Calculated properties

orthorhombic HoFeO3, (100) face, terminated by 2 O over Ho, from the bulk band edges / r²SCAN+U (remark: 4f levels left out) / ionization potential (IP): 6.29 eV
Pd5InP [P4/mmm], (100) face, terminated by half a plane of Pd2In over Pd3P / r2SCAN meta-GGA / surface energy σ: 1.50 J/m^2